## O4PtZn2 (space group P4322)
DFT (r2SCAN) results
ratio of bulk to shear moduli (K/G): 3.02
longitudinal elastic wave velocity (v_l): 5.57 km s⁻¹
speed of sound (transverse waves): 2.67 km s⁻¹
mean acoustic wave velocity: 3.00 km s⁻¹
Θ_D: 400 K
minimum lattice thermal conductivity: 1.2 W m⁻¹ K⁻¹

## Ba2CrSbO6 (space group Fm-3m)
r2SCAN+U results
ratio of bulk to shear moduli (K/G): 1.46
longitudinal elastic wave velocity (v_l): 6.71 km s⁻¹
speed of sound (transverse waves): 4.02 km s⁻¹
mean acoustic wave velocity: 4.44 km s⁻¹
Θ_D: 561 K
minimum lattice thermal conductivity: 1.5 W m⁻¹ K⁻¹

## Cs3H5Mn (space group I4/mcm)
DFT (r2SCAN) results
ratio of bulk to shear moduli (K/G): 1.49
longitudinal elastic wave velocity (v_l): 2.60 km s⁻¹
speed of sound (transverse waves): 1.55 km s⁻¹
mean acoustic wave velocity: 1.72 km s⁻¹
Θ_D: 177 K
minimum lattice thermal conductivity: 0.38 W m⁻¹ K⁻¹

## Al2HfPd4Zr (space group P-6m2)
DFT (r2SCAN) results
remark: metallic, and in good metals electrons carry most of the heat
ratio of bulk to shear moduli (K/G): 2.99
longitudinal elastic wave velocity (v_l): 5.06 km s⁻¹
speed of sound (transverse waves): 2.43 km s⁻¹
mean acoustic wave velocity: 2.73 km s⁻¹
Θ_D: 317 K
minimum lattice thermal conductivity: 0.84 W m⁻¹ K⁻¹